* the gas-phase dissociative electron attachment e⁻ + InMe(NMe2)2 → InMe(NMe2)⁻ + NMe2: r2SCAN-D4//ωB97X-D3(BJ) (remark: not checked against measurements) thermochemical threshold energy at 0 K 0.61 eV
* molybdenum (#229), isolated [110] wire in vacuum, 1.27 nm in diameter,, 36 atoms per repeat, 300 K, current along the wire: RPBE on rescaled r2SCAN geometries (remark: not checked against measurements; the k-mesh may miscount a channel) ballistic conductance 12.8 G₀, ballistic conductance per cross-sectional area 0.774 ×10¹⁵ S/m², ratio to the bulk's ballistic conductance per area 0.663, ratio to the bulk's conductivity (at the same constant relaxation time) 0.233
* ferroelectric orthorhombic zirconium oxide, point defect Ce_{Zr}: DD-RSH-CAM distance from the Ce atom to its nearest neighbour, O (charge -3) 2.26 Å, displacement of the Ce atom from the lattice site (charge -3) 0.23 Å
* Mo_Cu substitutional defect at the (101) symmetric [010]-tilt grain boundary in θ-CuAl2, most stable site, one solute atom per 0.92 nm²: r²SCAN (remark: a lower structure of the clean boundary exists) shortest Mo-Al distance from the solute 2.51 Å, shortest Mo-Cu distance from the solute 3.00 Å, Bader charge of the Mo solute -2.08 e, Voronoi volume of the Mo solute 15.2 Å³
* surface step Ru(CH3)Cl(CO)3* + H* ⟶ RuCl(CO)3* + CH4* on RuAl(100) terminated by Al: RPBE//rev-vdW-DF2 (remark: this method puts whole depositions too far uphill) reaction energy (each species adsorbed separately) -0.94 eV
* amorphous 1:2:1 indium-gallium-zinc oxide, O atom (bonded to 2 In and 1 Ga at 1.90 to 2.25 Å), defect-free, quenched sample 3: r2SCAN with semicore states (remark: such values missed their lab check; a learned potential made the glass) quadrupole coupling C_Q of ¹⁷O 4.81 MHz
* adsorbate-free anatase TiO2(101), ordered monolayer of the thiol C8H18S (R-SH → RS* + H*, R = octyl, H* on a surface anion), 5.17 molecules per nm², 2 per cell: rev-vdW-DF2 (remark: this kind of calculation missed its lab check; protons moved, so the layer isn't quite the equation's product) monolayer thickness (from the uncoated surface's top atom to the molecules', not counting H) 10.6 Å
* (2×1)-reconstructed Si(100) surface with each dimer capped by one OH and one H and all OH on the same side of the row, band of the bend of SiH bonded to three Si (4 modes per cell) at the reacting site before the step O-H* + MoO2Cl2 → O-MoO2Cl* + HCl, 1.2 nm² cell: r2SCAN+rVV10 harmonic wavenumber (intensity-weighted mean) 616 cm-1, harmonic wavenumber with D in place of H 454 cm-1
* hydrogen-covered AlN(0001), reaction GaCH3(g) + H* → GaH(CH3)* (insertion in a surface bond) at a surface Al atom, H on three top atoms in four, 1.00 nm² cell: RPBE//r2SCAN+rVV10 (remark: not checked against measurements) adsorption energy before reaction (negative if bound) -2.06 eV
* one Ru atom on free-standing monolayer 1H-MoSe2 with two neighbouring empty Se columns: HSE06+rVV10 on r2SCAN+rVV10 geometries (remark: the same calculation in r2SCAN+rVV10 missed its lab check) binding energy (at its deepest site, against the free atom, positive if bound) 5.23 eV, energy relative to the free atom (at the transition state for passing through) -4.28 eV, energy relative to an adatom on the pristine sheet (at its deepest site) -3.05 eV, energy relative to an adatom on the pristine sheet (at the transition state for passing through) -2.10 eV
* 4H-SiC (P63mc), Sn on C's site, 4H polytype, hexagonal (h) C site, neutral, 1e20 defects/cm³: r2SCAN + T-matrix and Boltzmann transport (remark: this method missed its lab check) mean phonon-defect scattering rate from the force-constant change alone (2 THz) 0.12 ns⁻¹, mean phonon-defect scattering rate from the force-constant change alone (3 THz) 0.64 ns⁻¹, mean phonon-defect scattering rate from the force-constant change alone (4 THz) 2.2 ns⁻¹, mean phonon-defect scattering rate from the force-constant change alone (6 THz) 19 ns⁻¹, mean phonon-defect scattering rate from the force-constant change alone (8 THz) 190 ns⁻¹, mean phonon-defect scattering rate from the force-constant change alone (12 THz) 100 ns⁻¹
* F on O's site in amorphous In-Ga-Zn oxide (In:Ga:Zn = 1:1:2), at an O site originally bonded to Zn at 1.97 Å, Zn at 2.07 Å, In at 2.13 Å, In at 2.29 Å, Fermi level at the conduction band minimum, against ½F2 and ½O2: DD-PBE0 (remark: a learned potential made the glass; not checked against measurements; one site in one model) formation energy (charge +1) -0.51 eV